First-principles data

Compound; Case; Functional; Enthalpy of mixing from the two-dimensional end members PdPtSe2S2 and PdPtTe2S2 of the same structure type [meV/atom]
ordered PdPtTe1.5Se0.5S2; freestanding sheet; PBEsol; -1.878